First-principles data

crystal; system; method; remark; result
RuO2(ads) → RuO(ads) + O(ads) on the Ru(10-11) surface; -; harmonic transition-state theory on r²SCAN+rVV10//rev-vdW-DF2; the same calculation in rev-vdW-DF2 missed its lab check on barriers; "log10 of the rate constant of the forward reaction in s⁻¹ at 200 °C 4.9; log10 of the rate constant of the forward reaction in s⁻¹ at 300 °C 6.4; log10 of the rate constant of the forward reaction in s⁻¹ at 400 °C 7.5; log₁₀(k_−1/s⁻¹), reverse step, per site with θ = 1 for each reacting adsorbate, T = 300 °C 5.3; log₁₀ of the surface reaction probability per collision from the gas phase at 300 °C 0.0"
reaction Mo(N(CH3)2)4* → Mo(N(CH3)2)3* + N(CH3)2* on Mo(110) precovered with 4.6 O per nm²; cell cross-section 1.75 nm^2; harmonic transition-state theory on r²SCAN+rVV10//rev-vdW-DF2; "the same calculation in rev-vdW-DF2 missed its lab check on clean surfaces' barriers; the barrier may be too high, as the path starts above the reactants' lowest state; the saddle has no imaginary mode on a rigid slab; may be too fast, as any rise to the separated fragments isn't counted"; "log10 of the rate constant of the forward reaction in s⁻¹ at 200 °C 8.2; log10 of the rate constant of the forward reaction in s⁻¹ at 300 °C 8.9; log10 of the rate constant of the forward reaction in s⁻¹ at 400 °C 9.5; log10 of the reactive sticking probability at 300 °C, assuming no blocking by the layer 0.0"